When (100) cleavage of BaTiO₃ (P4mm, No. 99) (tetragonal perovskite structure, cut between atomic planes 1.99 Å apart, with Ti and O outermost on one side and Ba and O on the other) is calculated with r2SCAN meta-GGA (remark: in r2SCAN the structure is unstable, or nearly so, even before it's strained; on a k-mesh that may miss the band edges), the calculated energy gap Eg with the separation across the cleavage plane rigidly increased by 1.4 Å is 1.56 eV, the calculated energy gap Eg with the separation across the cleavage plane rigidly increased by 1.9 Å is 1.52 eV, the calculated energy gap Eg with the separation across the cleavage plane rigidly increased by 2.6 Å is 1.58 eV and the calculated energy gap Eg with the separation across the cleavage plane rigidly increased by 3.6 Å is 1.72 eV.
We ran r2SCAN meta-GGA on cleavage on the (111) plane of CdSe (F-43m) (cut between atomic planes 2.65 Å apart, with Cd outermost on one side and Se on the other) (remark: on a k-mesh that may miss the band edges) and found that its calculated energy gap Eg with the separation across the cleavage plane rigidly increased by 0.15 Å is 0.95 eV, its calculated energy gap Eg with the separation across the cleavage plane rigidly increased by 0.3 Å is 0.79 eV, its calculated energy gap Eg with the separation across the cleavage plane rigidly increased by 0.45 Å is 0.58 eV, its calculated energy gap Eg with the separation across the cleavage plane rigidly increased by 0.6 Å is 0.35 eV, its calculated energy gap Eg with the separation across the cleavage plane rigidly increased by 0.8 Å is 0.00 eV and its calculated energy gap Eg with the separation across the cleavage plane rigidly increased by 1.05 Å is 0.00 eV.
When TiO₂ (I4₁/amd, No. 141) (anatase structure, in tension along [100], other stresses relaxed) is calculated with r2SCAN meta-GGA (remark: on a k-mesh that may miss the band edges), the calculated energy gap Eg at tensile strain ε = 0% is 2.56 eV, the calculated energy gap Eg at tensile strain ε = 1% is 2.53 eV and the calculated energy gap Eg at tensile strain ε = 2.5% is 2.49 eV.